| formula | symmetry | case | theory | remark | result |
|---|---|---|---|---|---|
| In2BiSb | P-4m2, No. 115 | - | PBEsol | doubtful: two programs disagree under PBEsol | mean κ_lat (T = 300 K) 4.382 W/(m K); in-plane (⊥ c) lattice thermal conductivity at room temperature 4.367 W/(m K); orientation-averaged phonon thermal conductivity at room temperature for isotopically pure material 4.387 W/(m K) |
| dilithium peroxide | C2/m, No. 12 | -1.2% [010] uniaxial strain | PET-OMat-S+D3(BJ) (machine-learned potential) | - | mean κ_lat (T = 300 K) 15.36 W/(m K); orientation-averaged phonon thermal conductivity at room temperature for isotopically pure material 15.51 W/(m K) |
| layered lithium niobite | - | - | PET-OMat-S+D3(BJ) (machine-learned potential) | - | mean κ_lat (T = 300 K) 21.46 W/(m K); in-plane (⊥ c) lattice thermal conductivity at room temperature 29.39 W/(m K); lattice thermal conductivity κL along c at room temperature 5.586 W/(m K); orientation-averaged phonon thermal conductivity at room temperature for isotopically pure material 21.81 W/(m K) |
| B4PAsSb2 | Amm2 | +0.75% biaxial strain in the (010) plane | PET-MAD-S 1.6+D3(BJ) (machine-learned potential) | - | mean κ_lat (T = 300 K) 141.2 W/(m K); orientation-averaged phonon thermal conductivity at room temperature for isotopically pure material 165.9 W/(m K) |
| NaGaS2 | P-3m1 | - | r²SCAN | doubtful: two programs disagree under PBEsol | mean κ_lat (T = 300 K) 2.744 W/(m K); in-plane (⊥ c) lattice thermal conductivity at room temperature 3.096 W/(m K); lattice thermal conductivity κL along c at room temperature 2.041 W/(m K); orientation-averaged phonon thermal conductivity at room temperature for isotopically pure material 2.749 W/(m K) |
| MgAg2SiTe4 | I-4, No. 82 | - | r²SCAN | doubtful: two programs disagree under PBEsol | mean κ_lat (T = 300 K) 1.038 W/(m K); lattice thermal conductivity κL along c at room temperature 1.047 W/(m K); orientation-averaged phonon thermal conductivity at room temperature for isotopically pure material 1.047 W/(m K) |
| Cd2HgZnTe4 | P-4m2, No. 115 | - | PBEsol | doubtful: two programs disagree under PBEsol | mean κ_lat (T = 300 K) 1.980 W/(m K); lattice thermal conductivity κL along c at room temperature 1.558 W/(m K); orientation-averaged phonon thermal conductivity at room temperature for isotopically pure material 1.999 W/(m K) |
| Al2PSb | Pmc2_1, No. 26 | - | PET-OMAD-S (machine-learned potential) | - | mean κ_lat (T = 300 K) 22.39 W/(m K); orientation-averaged phonon thermal conductivity at room temperature for isotopically pure material 22.68 W/(m K) |